With rev-vdW-DF2, we obtain for CH<sub>3</sub>CHCH(ads) on Mo<sub>5</sub>Si<sub>3</sub>(110) with Si termination (remark: this method missed its lab check) a formation energy (against CH4(g) and H2(g)) of 2.06 eV.
With rev-vdW-DF2, we obtain for O adatom on Ru(0001) precovered with 9.8 O atoms per nm² (cell cross-section 1.02 nm^2) (remark: this method missed its lab check on clean surfaces) a formation energy (against H2O(g) and H2(g)) of 0.31 eV and a change in adsorption energy from the clean surface (positive if weaker) of 0.95 eV.
With HSE06, we obtain for low-density amorphous InGaZnO<sub>4</sub> (mass density 4.75 g/cm³) containing an O_i defect (ε<sub>F</sub> at the CBM, chemical potential from ½O<sub>2</sub>, site with a peroxo group for q = 0, binding Ga (1.91 Å) and Zn (2.03 Å) through one O, Ga (1.89 Å) and Zn (2.20 Å) through the other) (remark: a learned potential made the glass; not checked against measurements, and a related check on crystals missed; a single hole may be bound too weakly; one site in one model; a lower form of another sort isn't counted) a formation energy (charge -1) of 0.52 eV.
With HSE06, we obtain for an interstitial N<sub>2</sub> molecule in amorphous In-Ga-Zn oxide (In:Ga:Zn = 2:3:1) (site: beside a void, form at q = 0: N<sub>2</sub> molecule, metal bonds: none on either N, E<sub>C</sub> − E<sub>F</sub> = 0 eV, reference: N<sub>2</sub>(g)) (remark: a learned potential made the glass; not checked against measurements; without dispersion; one site in one model) a formation energy (charge 0) of 1.41 eV.
With HISS, we obtain for F interstitial in an amorphous In-Zn mixed oxide (In:Zn = 1:1 by moles of metal) (at a site where it rests at charge -1 as a fluoride ion, with F bonded to Zn at 2.18 Å, In at 2.22 Å, In at 2.36 Å, In at 2.46 Å, Fermi level at the conduction band minimum, against ½F2) (remark: a learned potential made the glass; not checked against measurements; one site in one model) a formation energy (charge -1) of -3.95 eV.
Calculations on interstitial hydrogen near the interface of SiO<sub>2</sub> with Si<sub>0.5</sub>Ge<sub>0.5</sub>(001) pseudomorphically strained to Si (2.1 Å into the Si0.5Ge0.5 from interface 1, bonded to 2 Si at charge +1, bonded to 1 Si at charge -1, Fermi level at the VBM of Si0.5Ge0.5, against H2 molecules) with HSE06 (remark: one site in one model; its depth differs with its charge; not checked against measurements) yield a formation energy (charge -1) of 1.53 eV.
With r²SCAN+rVV10//rev-vdW-DF2, we obtain for NbF(ads) on NbSi<sub>2</sub>(10-12) with Si termination (remark: the same calculation in rev-vdW-DF2 missed its lab check) a formation energy (against Nb(s), HF(g) and H2(g)) of -2.06 eV.
With RPBE//rev-vdW-DF2, we obtain for CHCCHCC* on Mo(110) (remark: the same calculation in rev-vdW-DF2 missed its lab check) a formation energy (against CH4(g) and H2(g)) of 5.71 eV.
With r²SCAN+rVV10//rev-vdW-DF2, we obtain for Ni(tmeda)Cl adsorbed on Ni(111) (tmeda: tetramethylethylenediamine) (remark: the same calculation in rev-vdW-DF2 missed its lab check; some starts fell apart, so it may be short-lived) a formation energy (against Ni(s), CH4(g), NH3(g), HCl(g) and H2(g)) of 3.30 eV.
With optB88-vdW//rev-vdW-DF2, we obtain for CH3C(CH2)(CH3)N adsorbed on W(110) (remark: the same calculation in rev-vdW-DF2 missed its lab check) a formation energy (against CH4(g), NH3(g) and H2(g)) of 0.99 eV.
With RPBE//rev-vdW-DF2, we obtain for SiF adsorbed on Si-terminated NiSi2(111) (remark: the same calculation in rev-vdW-DF2 missed its lab check) a formation energy (against HF(g), SiH4(g) and H2(g)) of -0.65 eV.
With rev-vdW-DF2, we obtain for adsorbed SiH<sub>2</sub>I on silicon-terminated MoSi<sub>2</sub>(10-11) (hexagonal polymorph) (remark: this method missed its lab check; the surface itself rearranges; some starts fell apart, so it may be short-lived) a formation energy (against SiH4(g), HI(g) and H2(g)) of -1.74 eV.
Calculations on Rh(PF<sub>3</sub>)<sub>4</sub> adsorbed on RhSi(011) (MnP type, b < a < c setting) with Si termination with optB88-vdW//rev-vdW-DF2 (remark: the same calculation in rev-vdW-DF2 missed its lab check; some starts fell apart, so it may be short-lived) yield a formation energy (against Rh(s), HF(g), PH3(g) and H2(g)) of -9.43 eV.
With r²SCAN+rVV10//rev-vdW-DF2, we obtain for CH2NC adsorbed on Si-terminated CoSi2(111) (remark: the same calculation in rev-vdW-DF2 missed its lab check) a formation energy (against CH4(g), NH3(g) and H2(g)) of 3.79 eV.
Calculations on H* on O-precovered, Ni/Si-terminated NiSi(111) (10.4 O/nm²) (cell cross-section 1.16 nm^2) with rev-vdW-DF2 (remark: this method missed its lab check on clean surfaces; the surface itself rearranges; the layer rearranges into a lower form than its reference; the layer has a lower arrangement that the search missed; the search may have missed a lower arrangement of the layer; may include a further rebuilding of the surface) yield a formation energy (against H2(g)) of -0.31 eV and a change in adsorption energy from the clean surface (positive if weaker) of 0.30 eV.
Calculations on F interstitial in an amorphous Ga-Zn mixed oxide (Ga:Zn = 2:1 by moles of metal) (fluoride site at q = -1, F–Ga bond lengths 1.84 and 2.22 Å, Fermi level at the CBM, referenced to ½F<sub>2</sub>) with r²SCAN (remark: a learned potential made the glass; not checked against measurements; one site in one model) yield a formation energy (charge -1) of -3.37 eV.
Calculations on CH<sub>3</sub>NC(CH<sub>3</sub>)NC* on Cu(111) with optB88-vdW//rev-vdW-DF2 (remark: the same calculation in rev-vdW-DF2 missed its lab check) yield a formation energy (against CH4(g), NH3(g) and H2(g)) of 5.54 eV.
Calculations on an interstitial H2 molecule in amorphous In-Ga-Zn oxide (In:Ga:Zn = 4:1:1) (mean over sites beside voids, Fermi level at the conduction band minimum, against H2 gas) with HISS (remark: a learned potential made the glass; not checked against measurements) yield a formation energy (charge 0, where H2 stays whole) of 0.20 eV.
With HSE06, we obtain for V_N near the Si<sub>4</sub>O<sub>5</sub>N<sub>2</sub>/Si(001) interface (depth 2.1 Å in a-Si<sub>4</sub>O<sub>5</sub>N<sub>2</sub> from interface 1, site with 3 Si bonds, Fermi level at the Si valence-band maximum, referenced to N<sub>2</sub> molecules) (remark: one site in one model; includes a wider rearrangement of the stack; not converged with the cell's size; not checked against measurements) a formation energy (charge -1) of 4.64 eV.
Calculations on one added water molecule (whole or as two hydroxyls) in amorphous In-Ga-Zn oxide (In:Ga:Zn = 2:1:2) (at a site beside a void where it rests at charge 0 as two hydroxyls, with O bonded to Zn at 2.09 Å, In at 2.25 Å, In at 2.29 Å, and O bonded to Zn at 1.95 Å, In at 2.30 Å, Fermi level at the conduction band minimum, against water vapour) with HSE06 (relaxed in HSE06) (remark: a learned potential made the glass; not checked against measurements, and a related check on crystals missed; without dispersion; one site in one model) yield a formation energy (charge 0) of -1.16 eV.
With r²SCAN+rVV10//rev-vdW-DF2, we obtain for Rh(C<sub>2</sub>H<sub>4</sub>)(acac) on Rh(111) (acac: acetylacetonate) (remark: the same calculation in rev-vdW-DF2 missed its lab check; the slab's lower magnetic state isn't used) a formation energy (against Rh(s), CH4(g), H2O(g) and H2(g)) of 6.76 eV.
With r²SCAN, we obtain for F interstitial in an amorphous In-Ga mixed oxide (In:Ga = 2:1 by moles of metal) (fluoride when the charge is -1, F bridging Ga, In and In at 1.98, 2.21 and 2.35 Å respectively, Fermi level at the CB minimum, chemical potential set by ½F<sub>2</sub>) (remark: a learned potential made the glass; not checked against measurements; one site in one model) a formation energy (charge -1) of -3.24 eV.
With r²SCAN+rVV10//rev-vdW-DF2, we obtain for N(CH3)2 adsorbed on Al-terminated Al3Ta(110) (remark: the same calculation in rev-vdW-DF2 missed its lab check) a formation energy (against CH4(g), NH3(g) and H2(g)) of 0.83 eV.
With HISS, we obtain for an interstitial N<sub>2</sub> molecule in amorphous In-Ga-Zn oxide (In:Ga:Zn = 3:1:1) (site: beside a void, form at q = 0: N<sub>2</sub> molecule, metal bonds: none on either N, E<sub>C</sub> − E<sub>F</sub> = 0 eV, reference: N<sub>2</sub>(g)) (remark: a learned potential made the glass; not checked against measurements; without dispersion; one site in one model) a formation energy (charge 0) of 0.74 eV.
With r²SCAN, we obtain for O interstitial in an amorphous In-Ga mixed oxide (In:Ga = 3:1 by moles of metal) (site relaxing to a peroxide at q = 0, d(O–Ga) = 2.04 Å and d(O–In) = 2.14 Å on the first O, d(O–In) = 2.16, 2.32, 2.40 Å on the second, E<sub>F</sub> = E<sub>CBM</sub>, μ_O = ½E(O<sub>2</sub>)) (remark: a learned potential made the glass; not checked against measurements, and a related check on crystals missed; a single hole may be bound too weakly; one site in one model) a formation energy (charge -1) of 0.81 eV.
Calculations on Al/Ir-terminated IrAl(110) with adsorbed AlCl4 with RPBE//rev-vdW-DF2 (remark: the same calculation in rev-vdW-DF2 missed its lab check) yield a formation energy (against Al(s), HCl(g) and H2(g)) of -4.08 eV.
With rev-vdW-DF2, we obtain for SiI2OC(CH3)(CHC(CH3)(O)) adsorbed on Ru/Si-terminated CsCl-type RuSi(110) (remark: this method missed its lab check) a formation energy (against CH4(g), H2O(g), SiH4(g), HI(g) and H2(g)) of 0.95 eV.
Calculations on interstitial hydrogen near the interface between Si<sub>3</sub>N<sub>4</sub> and Si(001) (0.5 Å into the Si from interface 1, bonded to 1 N at charge +1, bonded to 2 Si at charge -1, Fermi level at the VBM of Si, against H2 molecules) with HISS (remark: one site in one model; the H stays a proton, with its electrons on the stack's own atoms; not checked against measurements) yield a formation energy (charge 0) of 1.03 eV.
With HSE06, we obtain for nitrogen substituting for oxygen in amorphous indium gallium zinc oxide (In:Ga:Zn = 2:1:1) (on the site of the oxygen atom that had bonds of 1.79, 1.93 and 2.08 Å to Ga, Zn and In, E<sub>F</sub> at the bottom of the conduction band, with respect to ½N<sub>2</sub> and ½O<sub>2</sub>) (remark: a learned potential made the glass; not checked against measurements, and a related check on crystals missed; one site in one model) a formation energy (charge +1) of 5.24 eV and a formation energy (charge -1) of 4.62 eV.
Calculations on SiBrCl2 adsorbed on Sc/Si-terminated ScSi(010) (axes c < a < b) with r²SCAN+rVV10//rev-vdW-DF2 (remark: the same calculation in rev-vdW-DF2 missed its lab check; the program warned about an electronic state; some starts fell apart, so it may be short-lived) yield a formation energy (against HCl(g), SiH4(g), HBr(g) and H2(g)) of -4.89 eV.
With HSE06, we obtain for interstitial C near the interface of SiO2 on the polar faces of 4H-SiC (2.1 Å into the amorphous SiO2 from interface 1, the Si face, (0001), of 4H-SiC against SiO2, bonded to 1 O at charge +2, bonded to 1 H + 1 O + 1 Si at charge -1, Fermi level at the VBM of 4H-SiC, against graphite) (remark: one site in one model; the defect moves or rebonds away from this site; not checked against measurements) a formation energy (charge 0) of 2.75 eV and a formation energy (charge -1) of 6.48 eV.
Calculations on nitrogen substituting for oxygen in amorphous indium gallium zinc oxide (In:Ga:Zn = 10:1:1) (O site originally coordinated by three In at 2.09, 2.15 and 2.18 Å, Fermi level at the CBM, relative to ½N<sub>2</sub> and ½O<sub>2</sub>) with HSE06 (remark: a learned potential made the glass; not checked against measurements, and a related check on crystals missed; one site in one model) yield a formation energy (charge +1) of 5.11 eV and a formation energy (charge -1) of 4.29 eV.